Computed values

Compound & Space group & System & Functional & Remark & Result \\
\hline
Be₂Ge₂AsP₃ & C2, #5 & (100) slab, terminated by half a plane of P over BeGe, from the bulk band edges & DFT (r2SCAN) & - & ionization energy 5.60 eV \\
Ga₂GeO₅ & Cmcm, #63 & point defect N_O, 4c site (0, 0.26, 0.25), most favorable growth conditions for this defect & r²SCAN with HSE06 band edges & further charges may be stable & formation energy with Fermi level in mid gap 2.50 eV \\
CaBiO₂F & P2₁/m, #11 & (100) slab, terminated by F over CaBi, from the bulk band edges & DFT (r2SCAN) & - & electron affinity 2.98 eV \\
Rb4Mg3H10 & Cmce & K on Rb's site, site 8f at 0 0.04 0.36 & r²SCAN with HSE06 band edges & - & transition level above valence band (+2/0) 1.43 eV; transition level below conduction band (+2/0) 3.04 eV \\
cubic K3Sb & Fm-3m & Te on Sb's site & r²SCAN+rVV10 with HSE06 band edges & - & transition level above valence band (+1/0) 1.46 eV; transition level below conduction band (+1/0) 0.01 eV \\
SbSe₂ & C2/m, #12 & (001) slab, terminated by Se over Sb, from the bulk band edges & hybrid DFT (HSE06) & - & ionization energy 5.09 eV \\
Nb₃Te₄ & P6₃/m, #176 & isolated La impurity & r²SCAN+rVV10 & it replaces Nb & heat of solution at saturation 2.56 eV; change of volume 25.0 Å³ per solute atom \\
bazirite (BaZrSi₃O₉) & - & neutral point defect V_Si, μ_Si at the Si-rich limit & DFT (r2SCAN) & - & change of net moment 0.0 μB \\
FeIn(AsO₄)₂ & I-4m2, #119 & (101) slab, terminated by Fe over 2 O, from the bulk band edges & hybrid DFT (HSE06) & - & ionization energy 8.83 eV \\
Fe₂PdBr₆Cl₂ & P-3, #147 & - & r²SCAN+U+rVV10 & - & net magnetic moment 0.73 μB/atom \\
monoclinic PrSc₃(BO₃)₄ & - & (001) slab, terminated by 2 O over Sc, from the bulk band edges & hybrid DFT (HSE06) & 4f levels left out & electron affinity 1.53 eV \\
YRh₃Si₂ & Imma, #74 & (110) slab, terminated by half a plane of Rh over Si & DFT (r2SCAN) & - & outer atoms move out from slab middle (Rh) -0.28 Å \\